Computed values

According to HSE06-D3(BJ)//r²SCAN+rVV10 with a ωB97M-V cluster correction, the reaction O-Zr(MeCp)2(OMe)* + O3 → O-Zr(MeCp)(OMe)(MeCpO3)* (oxidant's insertion; following O-H* + Zr(MeCp)2Me(OMe) → O-Zr(MeCp)2(OMe)* + CH4; the grafted Zr is bonded to one O of the surface) on SiO₂(101) surface (α-cristobalite) bearing 4.9 OH/nm² as single silanols (periodic surface cell, 1.63 nm²) (remark: not checked against measurements; one determinant describes ozone poorly) has an energy barrier measured from the adsorbed state of -0.08 eV and an E_a,overall (largest energy increase from any state to a later one) of 0.00 eV.